Simulation summary

| compound | space group | system | theory | remark | result |
|---|---|---|---|---|---|
| a proton bound to O at the 180° domain wall on (100) in tetragonal BaTiO3 | - | with a and b clamped to SrTiO3, charge +1, defect at (0.5, 0, 0.5) of the non-polar parent's cell, one defect per 65 Å² of wall, wall moving held flat | HSE06 on r2SCAN+rVV10 geometries | not checked against measurements; the path didn't fully converge; uncorrected for its images' field, which can attract the wall; may not be converged with the cell's length | barrier for the wall to step through the defect (easier direction) 0.409 eV; barrier for the wall to step through the defect (harder direction) 0.409 eV; highest overall climb for the wall to pass the defect (easier direction) 0.424 eV; highest overall climb for the wall to pass the defect (harder direction) 0.424 eV |
| isolated system of one neutral bromine atom and one neutral ruthenium atom | - | b = 0 trajectory on the lowest electronic state found, as a function of relative translational energy | scalar-relativistic PBE0 | not checked against measurements | distance of closest approach (at 1 eV) 1.808 Å; distance of closest approach (at 3 eV) 1.734 Å; distance of closest approach (at 10 eV) 1.583 Å; distance of closest approach (at 30 eV) 1.379 Å; distance of closest approach (at 100 eV) 1.124 Å; distance of closest approach (at 300 eV) 0.890 Å |
| gas-phase Cl-loss channel [WHCl$_2$]⁺ → [WHCl]⁺ + Cl | - | - | ωB97M-V//ωB97X-D3(BJ) | not checked against measurements | dissociation energy at 0 K 4.53 eV |
| Ta$_2$C | P-3m1 | Ag dissolved, rich limits from the elemental reference phases or the onset of spontaneous vacancy formation, neglecting secondary compound phases | r²SCAN | this method missed its lab check | equilibrium activation energy of diffusion by Ta vacancies, from its most stable site (Ta-rich) 8.03 eV; equilibrium activation energy of diffusion by Ta vacancies, from its most stable site (C-rich) 6.93 eV |
| reaction MoCp(CO)2(NO)* + O* → Mo(cyclo[CCHCHCHCH])(CO)2(NO)* + OH* on Mo(110) | - | - | harmonic transition-state theory on optB88-vdW//rev-vdW-DF2 | the same calculation in rev-vdW-DF2 missed its lab check on barriers; a much lower path may exist; further bonds break past the saddle | log10 of the forward rate constant in s⁻¹ (200 °C, per site at unit coverages) -13.0; log10 of the forward rate constant in s⁻¹ (300 °C, per site at unit coverages) -8.4; log10 of the forward rate constant in s⁻¹ (400 °C, per site at unit coverages) -5.1 |
| gas-phase ion-pair formation e⁻ + WF6(NMe3) → WF5(NMe3)⁺ + F⁻ + e⁻ | - | - | B2GP-PLYP-D3(BJ)//ωB97X-D3(BJ) | not checked against measurements | thermochemical threshold energy at 0 K 8.10 eV |
| isolated system of one neutral sodium atom and one neutral aluminum atom | - | lowest electronic state found, relative to the separated-atom limit | scalar-relativistic r2SCAN | not checked against measurements | interaction energy (0.1 Å apart) 10696.1 eV; interaction energy (0.125 Å apart) 7513.7 eV; interaction energy (0.15 Å apart) 5556.7 eV; interaction energy (0.2 Å apart) 3321.6 eV; interaction energy (0.25 Å apart) 2109.4 eV; interaction energy (0.3 Å apart) 1397.0 eV |
| Si-decorated (10-13)[1-210] symmetric tilt grain boundary in hcp Ru | - | substitutional at Ru site, 1.5 solute atoms/nm² | PBEsol + Landauer transport | the same calculation in r2SCAN missed its lab check on pure metals' clean boundaries; may not be converged | specific resistance added to the clean boundary's 0.086 fΩ m²; specific resistance 0.406 fΩ m²; mean electron reflection probability 41.6 %; Landauer conductance per area 1.024 ×10¹⁵ S/m² |
| bare AlAs(110) | - | reaction AsH2C(CH3)3(g) → AsHC(CH3)3* + H* (dissociative adsorption; AsHC(CH3)3 goes to the Al atom and H to the As atom) at two bonded surface atoms (bare Al and bare As), A = 1.36 nm² per surface cell | HSE06-D3(BJ)//r2SCAN+rVV10 | not checked against measurements | adsorption energy before reaction (negative if bound) -1.42 eV; reaction energy (from the separated reactants to the product) -1.06 eV |
| reaction Ir(C2H4)2(Cp)* + O* → Ir(cyclo[CCHCHCHCH])(C2H4)2* + OH* on Ir(111) | - | - | rev-vdW-DF2 | a lower path, on which other bonds change too, may exist | C-H distance in the transition state (breaking bond) 1.35 Å; H-O distance in the transition state (forming bond) 1.84 Å; magnitude of the transition state's imaginary frequency (rigid slab) 190 cm-1; net Bader charge on the adsorbate in the transition state -0.39 e; zero-point correction to the forward barrier -0.07 eV |
| amorphous InGaZnO$_4$ with a low mass density of 5.24 g cm⁻³ | - | O atom (bonded to 1 In, 1 Ga and 2 Zn at 1.86 to 2.34 Å), non-defective cell, melt-quench realization 5 | r2SCAN with semicore states | such values missed their lab check; a learned potential made the glass | quadrupole coupling C_Q of ¹⁷O 3.97 MHz |
| (0001)-oriented α-quartz (SiO$_2$) with 9.7 × 10¹⁴ geminal surface hydroxyls per cm² | - | etch step (*O)2Si(OH)2 + H2O(g) → (*O)Si(OH)3 + *OH (H2O breaking the Si-O back bond, with a neighbouring group of the surface as the proton's relay), simulation cell of 1.44 nm² | r2SCAN+rVV10 | charges from the smooth valence density | Bader charge of the reacting Si atom at the transition state 3.24 e |
| the gas-phase dissociation RuBr2(CO) → RuBr(CO) + Br | - | - | PBE0-D3(BJ)//ωB97X-D3(BJ) | not checked against measurements; a ground state's spin is unsure | bond dissociation energy at 0 K 2.97 eV |
| amorphous oxide with a metal composition of In:Ga:Zn = 2:2:1 | - | O atom (bonded to 3 In; 3.09 Å from the defect) at interstitial H (charge -1; as a hydroxyl; nearest metals Zn at 2.5 Å, In at 2.6 Å, In at 2.6 Å, Zn at 2.9 Å and Ga at 3.0 Å) | HSE06 on r2SCAN geometries | such values missed their lab check; a learned potential made the glass; metals trap two of the electrons, and in HSE06 such forms are almost never as stable as charge +1; includes a lasting rearrangement of the glass | quadrupole coupling C_Q of ¹⁷O 5.28 MHz |
| SiN:H (amorphous, H content 20 at.%, model Si$_{44}$N$_{62}$H$_{26}$) | - | reaction Si-H + NH3 → Si-NH2 + H2 of one molecule with one Si-H bond, evaluated at one typical 1.48 Å bond, with the attacked Si centre forming one Si–H bond (1.48 Å) and three Si–N bonds (1.73, 1.74, 1.81 Å), and the displaced H linked to 1 Si | r2SCAN+rVV10 | barely checked against measurements; the glass is a bond-switching model; probably about 0.2 eV too low, to judge by coupled cluster on molecules | activation barrier (from the molecule's lowest state beside the bond) 2.02 eV |
| gas-phase dissociation InCl3(PMe3) → InCl2(PMe3) + Cl | - | - | ωB97M-V//ωB97X-D3(BJ) | not checked against measurements | bond dissociation energy at 0 K 4.06 eV |
| gas-phase dissociative electron attachment e⁻ + InMe(CF3) → In(CF3)⁻ + CH3 | - | - | CCSD(T)//ωB97X-D3(BJ) | not checked against measurements | thermochemical threshold energy at 0 K 0.10 eV |
| a-Al$_2$O$_3$ with an OH site density of 7.2 sites/nm² | - | reaction O-H* + Hf(NMe2)4 → O-Hf(NMe2)3* + HNMe2 (Hf(NMe2)4 = tetrakis(dimethylamido)hafnium) at a full inhibitor layer of acetylacetone (enol) (bound by Hacac + OH* → C5H7O2* + H2O; 3.6 per nm²), less one molecule per cell,, A = 1.11 nm² per cell | rev-vdW-DF2//r2SCAN+rVV10 | not checked against measurements; an unconfirmed saddle; one patch of a glass that a learned potential made; the slab has a lower form | transition-state energy (relative to the separated reactants) 0.89 eV; activation barrier (from the adsorbed state) 1.50 eV |
| ligand-transfer intermediate in the gas-phase reaction MoO$_2$F$_2$ + AlH$_3$ → MoH(O)$_2$F + AlH$_2$F | - | singlet state, after bond formation but before bond cleavage | PW6B95-D3(BJ)//ωB97X-D3(BJ) | not checked against measurements | enthalpy at 298 K relative to the separated reactants -129.9 kJ/mol |
| fragmentation of a free SnCl molecule into Sn⁺ + Cl⁻ by inelastic electron scattering | - | - | CCSD(T)//ωB97X-D3(BJ) | not checked against measurements | thermochemical threshold energy at 0 K 7.41 eV |
| aqueous-phase [Cu(C$_6$H$_{12}$NO$_4$)(H$_2$O)] | - | roughly tetrahedral, singlet, ligand bound by 1 alcohol OH, 1 amine N and 1 carboxyl O, protonated at alcohol O and coordinated alcohol O; ligand, in any protonation state: bicinate | ωB97M-V/SMD//B3LYP-D4 with no outer waters | - | Wiberg bond order from Cu to the ligand's carboxyl O 0.17; Wiberg bond order from Cu to the ligand's amine N 0.08; Wiberg bond order from Cu to the ligand's alcohol OH 0.06; Wiberg bond order from Cu to water 0.16 |
| homogeneous gas-phase protolytic reaction between BCl$_3$ and CH$_3$OH producing BCl$_2$OCH$_3$ and HCl | - | - | transition-state theory with Eckart tunneling on PW6B95-D3(BJ)//ωB97X-D3(BJ) | the same calculation in ωB97M-V missed its lab check on rates | log10 of the rate constant in cm³ molecule⁻¹ s⁻¹ (100 °C, high-pressure limit) -17.5; log10 of the rate constant in cm³ molecule⁻¹ s⁻¹ (200 °C, high-pressure limit) -16.8; log10 of the rate constant in cm³ molecule⁻¹ s⁻¹ (300 °C, high-pressure limit) -16.2; log10 of the rate constant in cm³ molecule⁻¹ s⁻¹ (400 °C, high-pressure limit) -15.8 |
| single Sb atom on free-standing ML 1T-HfS$_2$ with a top-bottom S vacancy pair at the shortest possible separation | - | - | HSE06+rVV10 on r2SCAN+rVV10 geometries | the same calculation in r2SCAN+rVV10 missed its lab check; may not be converged | binding energy (at its deepest site, against the free atom, positive if bound) 4.71 eV; energy relative to the free atom (at the transition state for passing through) -2.23 eV; energy relative to an adatom on the pristine sheet (at its deepest site) -4.12 eV; energy relative to an adatom on the pristine sheet (at the transition state for passing through) -1.64 eV |
| 4H-SiC | - | Y atom occupying a C lattice site, 4H, C k site, +3 charge state, off-center Y, resembling a vacancy–interstitial pair, free-carrier scattering neglected, defect concentration 1×10²⁰ cm⁻³ | r2SCAN + T-matrix and Boltzmann transport | this method missed its lab check on dopants that give free carriers; the defect's scattering is probably a little low | mean phonon-defect scattering rate from the force-constant change alone (2 THz) 0.48 ns⁻¹; mean phonon-defect scattering rate from the force-constant change alone (3 THz) 2.8 ns⁻¹; mean phonon-defect scattering rate from the force-constant change alone (4 THz) 11 ns⁻¹; mean phonon-defect scattering rate from the force-constant change alone (6 THz) 180 ns⁻¹; mean phonon-defect scattering rate from the force-constant change alone (8 THz) 260 ns⁻¹; mean phonon-defect scattering rate from the force-constant change alone (12 THz) 250 ns⁻¹ |